DFT results

With r²SCAN, we obtain for InCuPt (P4/nmm, #129) an In 5p electron count per atom (filled states) of 2.1 and a centre of gravity of the occupied In 5p states with respect to the Fermi energy of -3.95 eV.
Calculations on PaLiSb2S6 (R3, #146) with r²SCAN+rVV10 yield a S 3p electron count per atom (filled states) of 4.6 and a VBM-referenced center of mass of the occupied S 3p partial DOS of -2.16 eV.
Calculations on IrCaSi2 (Cmcm, #63) with r²SCAN yield an Ir 5d electron count per atom (filled states) of 8.2, a centre of gravity of the occupied Ir 5d states with respect to the Fermi energy of -3.79 eV, a Si 3p electron count per atom (filled states) of 3.0 and a centre of gravity of the occupied Si 3p states with respect to the Fermi energy of -3.86 eV.
Calculations on C13H7Cl2N2O2 (P-1, #2) with r²SCAN+rVV10 yield a N 2p electron count per atom (filled states) of 2.5, a VBM-referenced center of mass of the occupied N 2p partial DOS of -7.64 eV, a Cl 3p electron count per atom (filled states) of 5.0 and a VBM-referenced center of mass of the occupied Cl 3p partial DOS of -3.86 eV.
Calculations on AlLaSi2 (P-3m1, #164) with r²SCAN yield a Si 3p electron count per atom (filled states) of 2.9 and a centre of gravity of the occupied Si 3p states with respect to the Fermi energy of -3.42 eV.
With r²SCAN+rVV10, we obtain for C9H14Cl3HgN (Ama2, #40) a N 2p electron count per atom (filled states) of 2.6, a VBM-referenced center of mass of the occupied N 2p partial DOS of -6.18 eV, a H 1s electron count per atom (filled states) of 0.7, a VBM-referenced center of mass of the occupied H 1s partial DOS of -5.13 eV, a Hg 5d electron count per atom (filled states) of 10 and a VBM-referenced center of mass of the occupied Hg 5d partial DOS of -5.18 eV.
With r²SCAN, we obtain for Ag13Mg3 (P4mm, #99) an Ag 4d electron count per atom (filled states) of 9.9 and a centre of gravity of the occupied Ag 4d states with respect to the Fermi energy of -4.97 eV.
Calculations on Fe2Cr2TiZr (Cm, #8) with r²SCAN yield a Fe 3d electron count per atom (filled states) of 6.7 and a centre of gravity of the occupied Fe 3d states with respect to the Fermi energy of -2.49 eV.
With r²SCAN, we obtain for NbAgNa2Se4 (I-42m, #121) an Ag 4d electron count per atom (filled states) of 9.8, a VBM-referenced center of mass of the occupied Ag 4d partial DOS of -3.49 eV, a Nb 4d electron count per atom (filled states) of 3.9, a Se 4p electron count per atom (filled states) of 4.7 and a VBM-referenced center of mass of the occupied Se 4p partial DOS of -2.39 eV.
With r²SCAN, we obtain for Ru3CoSr2Si4 (P-4m2, #115) a Co 3d electron count per atom (filled states) of 8.1, a centre of gravity of the occupied Co 3d states with respect to the Fermi energy of -1.65 eV, a Ru 4d electron count per atom (filled states) of 7.7, a centre of gravity of the occupied Ru 4d states with respect to the Fermi energy of -2.51 eV, a Si 3p electron count per atom (filled states) of 2.9 and a centre of gravity of the occupied Si 3p states with respect to the Fermi energy of -3.20 eV.
Calculations on Yb5Sn3 (I4/mcm) with r²SCAN yield an Yb 5d electron count per atom (filled states) of 1.6, a centre of gravity of the occupied Yb 5d states with respect to the Fermi energy of -2.54 eV, an Yb 4f electron count per atom (filled states) of 13.8, a centre of gravity of the occupied Yb 4f states with respect to the Fermi energy of -0.33 eV, a Sn 5s electron count per atom (filled states) of 1.2 and a centre of gravity of the occupied Sn 5s states with respect to the Fermi energy of -7.34 eV.
Calculations on SnCrF5 (Immm, #71) with r²SCAN+U yield a F 2p electron count per atom (filled states) of 5.6 and a VBM-referenced center of mass of the occupied F 2p partial DOS of -4.45 eV.
With r²SCAN, we obtain for DyNi4Cd (F-43m) a Dy 5d electron count per atom (filled states) of 2.8, a centre of gravity of the occupied Dy 5d states with respect to the Fermi energy of -2.66 eV, a Ni 3d electron count per atom (filled states) of 8.9, a centre of gravity of the occupied Ni 3d states with respect to the Fermi energy of -1.72 eV, a Cd 4d electron count per atom (filled states) of 9.9 and a centre of gravity of the occupied Cd 4d states with respect to the Fermi energy of -9.13 eV.
With r²SCAN, we obtain for Ga2InZnBa (Imm2, #44) an In 5p electron count per atom (filled states) of 2.4, a centre of gravity of the occupied In 5p states with respect to the Fermi energy of -2.97 eV, a Ga 4s electron count per atom (filled states) of 1.3, a centre of gravity of the occupied Ga 4s states with respect to the Fermi energy of -5.92 eV, a Ga 4p electron count per atom (filled states) of 2.5 and a centre of gravity of the occupied Ga 4p states with respect to the Fermi energy of -2.68 eV.
Calculations on NiTa3B7 (Cmcm, #63) with r²SCAN yield a Ta 5d electron count per atom (filled states) of 3.9, a centre of gravity of the occupied Ta 5d states with respect to the Fermi energy of -4.69 eV, a Ni 3d electron count per atom (filled states) of 8.7, a centre of gravity of the occupied Ni 3d states with respect to the Fermi energy of -3.44 eV, a B 2p electron count per atom (filled states) of 2.6 and a centre of gravity of the occupied B 2p states with respect to the Fermi energy of -6.42 eV.
With r²SCAN+rVV10, we obtain for C10H16O4S2 (P-1) a S 3p electron count per atom (filled states) of 3.9 and a VBM-referenced center of mass of the occupied S 3p partial DOS of -2.23 eV.
With r²SCAN, we obtain for AlGa2Pd4Ca (R-3m, #166) an Al 3p electron count per atom (filled states) of 2.0 and a centre of gravity of the occupied Al 3p states with respect to the Fermi energy of -4.55 eV.
Calculations on tetragonal Pb2CsCl5 (I4/mcm, #140) with r²SCAN+rVV10 yield a Cs 5p electron count per atom (filled states) of 6.0, a VBM-referenced center of mass of the occupied Cs 5p partial DOS of -5.98 eV, a Pb 6s electron count per atom (filled states) of 2.0, a VBM-referenced center of mass of the occupied Pb 6s partial DOS of -5.73 eV, a Pb 6p electron count per atom (filled states) of 1.3 and a Cl 3p electron count per atom (filled states) of 5.5.
With r²SCAN, we obtain for CuBa2F6 (I4/mmm, #139) a Ba 5p electron count per atom (filled states) of 5.9, a VBM-referenced center of mass of the occupied Ba 5p partial DOS of -11.41 eV, a Cu 3d electron count per atom (filled states) of 9.1, a VBM-referenced center of mass of the occupied Cu 3d partial DOS of -2.61 eV, a F 2p electron count per atom (filled states) of 5.8 and a VBM-referenced center of mass of the occupied F 2p partial DOS of -4.23 eV.
With r²SCAN, we obtain for Pd3SbTe (Pmc21) a Pd 4d electron count per atom (filled states) of 9.3, a centre of gravity of the occupied Pd 4d states with respect to the Fermi energy of -3.28 eV, a Sb 5s electron count per atom (filled states) of 1.7, a centre of gravity of the occupied Sb 5s states with respect to the Fermi energy of -9.87 eV, a Sb 5p electron count per atom (filled states) of 3.2 and a centre of gravity of the occupied Sb 5p states with respect to the Fermi energy of -4.05 eV.
With r²SCAN+rVV10, we obtain for SnHg2SiAs4 (I-4, #82) an As 4s electron count per atom (filled states) of 1.7, a centre of gravity of the occupied As 4s states with respect to the Fermi energy of -11.12 eV, an As 4p electron count per atom (filled states) of 3.9 and a centre of gravity of the occupied As 4p states with respect to the Fermi energy of -3.17 eV.
Calculations on NpTl3K2S6 (C2/m, #12) with r²SCAN+rVV10 yield a Np 5f electron count per atom (filled states) of 3.9, a VBM-referenced center of mass of the occupied Np 5f partial DOS of -0.93 eV, a S 3p electron count per atom (filled states) of 4.5 and a VBM-referenced center of mass of the occupied S 3p partial DOS of -1.49 eV.
Calculations on NaSrI2Br (P21/m) with r²SCAN+rVV10 yield an I 5p electron count per atom (filled states) of 5.7, a VBM-referenced center of mass of the occupied I 5p partial DOS of -1.04 eV, a Br 4p electron count per atom (filled states) of 5.8 and a VBM-referenced center of mass of the occupied Br 4p partial DOS of -1.92 eV.
With r²SCAN+rVV10, we obtain for C8H7BrO4 (P2_1/c, #14) a C 2p electron count per atom (filled states) of 2.5, a VBM-referenced center of mass of the occupied C 2p partial DOS of -5.02 eV, a H 1s electron count per atom (filled states) of 0.7, a VBM-referenced center of mass of the occupied H 1s partial DOS of -4.77 eV, an O 2p electron count per atom (filled states) of 4.4 and a VBM-referenced center of mass of the occupied O 2p partial DOS of -3.81 eV.
With r²SCAN+rVV10, we obtain for Ba(H2Se)(SeH)2 (Pmc21) a Ba 5p electron count per atom (filled states) of 6.0, a VBM-referenced center of mass of the occupied Ba 5p partial DOS of -11.91 eV, a H 1s electron count per atom (filled states) of 0.7, a VBM-referenced center of mass of the occupied H 1s partial DOS of -4.51 eV, a Se 4p electron count per atom (filled states) of 4.7 and a VBM-referenced center of mass of the occupied Se 4p partial DOS of -1.82 eV.
Calculations on InCuNa2F8 (P-1, #2) with r²SCAN yield a F 2p electron count per atom (filled states) of 5.6 and a VBM-referenced center of mass of the occupied F 2p partial DOS of -1.78 eV.
With r²SCAN, we obtain for Prussian blue analogue K2NiFeC6N6 a C 2p electron count per atom (filled states) of 2.5, a VBM-referenced center of mass of the occupied C 2p partial DOS of -4.01 eV, a N 2p electron count per atom (filled states) of 3.8 and a VBM-referenced center of mass of the occupied N 2p partial DOS of -3.97 eV.
With r²SCAN, we obtain for Gd3Mg3HgIn2 (P-62m) a Gd 5d electron count per atom (filled states) of 2.3, a centre of gravity of the occupied Gd 5d states with respect to the Fermi energy of -1.49 eV, a Gd 4f electron count per atom (filled states) of 7.0, a centre of gravity of the occupied Gd 4f states with respect to the Fermi energy of -5.61 eV, a Hg 5d electron count per atom (filled states) of 9.9 and a centre of gravity of the occupied Hg 5d states with respect to the Fermi energy of -7.72 eV.
Calculations on L12 Pb3La (Pm-3m, #221) with r²SCAN yield a La 5d electron count per atom (filled states) of 2.2, a centre of gravity of the occupied La 5d states with respect to the Fermi energy of -2.51 eV, a La 4f electron count per atom (filled states) of 0.2, a centre of gravity of the occupied La 4f states with respect to the Fermi energy of -1.06 eV, a Pb 6s electron count per atom (filled states) of 1.7 and a centre of gravity of the occupied Pb 6s states with respect to the Fermi energy of -8.53 eV.
With r²SCAN, we obtain for AgRbF4 (I4/mcm, #140) a Rb 4p electron count per atom (filled states) of 6.0, a VBM-referenced center of mass of the occupied Rb 4p partial DOS of -6.66 eV, an Ag 4d electron count per atom (filled states) of 8.9, a VBM-referenced center of mass of the occupied Ag 4d partial DOS of -2.78 eV, a F 2p electron count per atom (filled states) of 5.6 and a VBM-referenced center of mass of the occupied F 2p partial DOS of -1.68 eV.
With r²SCAN+rVV10, we obtain for C6H6N2O (P2_1/c, #14) a N 2p electron count per atom (filled states) of 3.9 and a VBM-referenced center of mass of the occupied N 2p partial DOS of -4.30 eV.
With r²SCAN+rVV10, we obtain for C22H28N6O8Zn (P-1, #2) a C 2p electron count per atom (filled states) of 2.7, a VBM-referenced center of mass of the occupied C 2p partial DOS of -4.84 eV, an O 2p electron count per atom (filled states) of 4.9 and a VBM-referenced center of mass of the occupied O 2p partial DOS of -3.29 eV.